First-principles data

According to r2SCAN+rVV10 with HSE06 band edges, interstitial P in In7GaP8 in F-43m has a (+/0) CTL above the VBM of 0.74 eV, a (+/0) CTL below the CBM of 0.67 eV, a (0/−) CTL above the VBM of 1.29 eV and a (0/−) CTL below the CBM of 0.11 eV.